DFT results

compound  space group  system  theory  remark  formation energy [eV]
Sc4BiSb2  I-42d  neutral H interstitial, 28-atom cell, from the pure elements  r2SCAN+SOC  doubtful: it includes the strain energy of another functional's geometry  -0.25
Ir7In  Fm-3m  neutral Ir vacancy (next to 12 Ir), 32-atom cell, Ir-rich  optB88-vdW  doubtful: it includes the strain energy of another functional's geometry  2.37
Sr2Au3Bi  Fmmm  neutral Au interstitial, 36-atom cell, from the pure elements  r2SCAN+D3(BJ)-ATM  -  0.88
Cs3Li2Br5  Imm2  neutral Cs vacancy (site 2 of 2), 30-atom cell, from the pure elements  BLYP  doubtful: it includes the strain energy of another functional's geometry  4.14
InSc3Y4N8  P2/m  V_N (q = 0) (site 2 of 4), relative to the pure elements, supercell of 32 atoms  BEEF-vdW  doubtful: it includes the strain energy of another functional's geometry  3.56
Ga3In4Te6Se  P-1  Te_Ga (q = 0) (site 1 of 2), relative to the pure elements, supercell of 28 atoms  PET-OMAD-S (machine-learned potential)  -  0.66
Sc4S3  Cmmm  neutral Sc vacancy (4-fold site), 28-atom cell, Sc-rich  HSE06 hybrid DFT  doubtful: it includes the strain energy of another functional's geometry  1.59
Al3GaPAs3  P3m1  Cu_i (q = 0), relative to the pure elements, supercell of 32 atoms  HSE06 hybrid DFT  doubtful: it includes the strain energy of another functional's geometry  1.96
Fr2GeAs2  C2/c  Ge_i (q = 0), relative to the pure elements, supercell of 30 atoms  HSE06 hybrid DFT  doubtful: it includes the strain energy of another functional's geometry  1.88
ZrLaGe  I4/mmm  V_La (q = 0), relative to the pure elements, supercell of 30 atoms  MS0  doubtful: it includes the strain energy of another functional's geometry  2.68
Sc3RuGa3Ge2  P31m  neutral Ga-on-Ge antisite, 54-atom cell, from the pure elements  DFT (PBEsol)  -  0.31
Tl6SI4  P4/mnc  neutral I vacancy, 44-atom cell, from the pure elements  BEEF-vdW  doubtful: it includes the strain energy of another functional's geometry  2.70